Simulation summary

a 3-atom Ta cluster on bare β-Si3N4(0001), lowest form found, unreacted with the surface | rev-vdW-DF2 (remark: the same calculation in r2SCAN+rVV10 missed its lab check; an atom lies within the surface; the intact adatom is only metastable; rests on an intact structure that is metastable against reacting with the surface; the surface is metastable, as it has a lower form) | energy to detach one atom as an isolated adatom -0.59 eV
aqueous-phase conversion of [Sn(C₂H₄O₂)(OH)(H₂O)₂]⁺ to [Sn(C₂H₃O₂)(OH)(H₂O)] with release of H₂O and H⁺, ligand, in any protonation state: acetate | PBE0-D3(BJ)/SMD//B3LYP-D4 with no outer waters and a literature proton hydration energy (remark: the same calculation in ωB97M-V/SMD missed its lab check; the method's mean absolute error on like measurements is 4.1 log units) | pKa at 25 °C 1.1
Bi₃SbTe₆ (space group R3̄m), Sn_{Te}, ordered alloy, Wyckoff 6c, site NN: 3 Bi, d_avg = 3.07 Å | HSE (remark: a further charge may be stable; this method missed its lab check) | lowest stable charge -2 e
attack by two HF(aq) on the SiN_x model cluster Si(OH)₃-NHSi(OH)₃ with rupture of the Si–N bond, associative mechanism, 3 additional explicit waters, preformed etchant complex at 1 mol/L | ωB97M-V/SMD//B3LYP-D4 (remark: this method missed its lab check; the change with temperature is unreliable; ωB97M-V's Si-N barriers are far below those from measured etch rates) | Gibbs energy barrier at 80 °C (largest rise from the reactants or any minimum reached first) 47.9 kJ/mol | log10 of the Eyring rate per bond in s⁻¹ (80 °C, 1 mol/L of preassociated etchant) 5.8
interstitial C at the coincidence interface of Si-terminated CoSi2(111) with two sheets of graphene, area per solute 1.10 nm², commensurate at 3:7 surface cells, twist angle of 10.9°, in-plane strains of 0.1% and 0.1% in the graphene | r2SCAN+rVV10 (remark: not checked against measurements; an idealized interface, with no sites tried inside the graphene; it's nearly two separate defects in one place; on the faces it's nearly two separate defects) | free-surface segregation energy from its most stable form, which pushes one Co off its site into an interstice, in bulk CoSi2 (negative if bound) (solute on the CoSi2 fracture surface) -0.97 eV
4H-SiC, nearest-neighbor Fᵢ–B_{Si} pair, 4H polytype, charge -1, spin 1/2, on the quasi-cubic site of Si, about C1 symmetry, nucleus: F with 1 B at 1.39 Å, part of the defect, 1.9 Å from the atom with the most spin | PBEsol on HSE06 geometries (remark: this charge is never the stable one; in a test radical the isotropic part was over 25% off the all-electron value) | isotropic ¹⁹F hyperfine coupling a 1102 MHz | axial ¹⁹F hyperfine coupling b (A∥ = a + 2b) 126 MHz
cubic BAs (space group F-43m), vacancy of As, net spin 1 μB at charge 0 and 0 μB at charge -1 | HISS (remark: the same atoms are lower as another defect; the spin is unsure; may be a broken-symmetry spin state; this method missed its lab check) | transition level above valence band (0/-1) 1.16 eV | transition level below conduction band (0/-1) 0.99 eV
Ga_Si defect near the interface of SiO₂ with the polar faces of GaN, interface 1 between GaN (Ga face, (0001)) and amorphous SiO₂, 2.5 Å into the SiO₂, 4 O nearest neighbours | HSE (remark: one site in one model; shallow levels aren't counted) | stable charge across the gap of GaN -1 e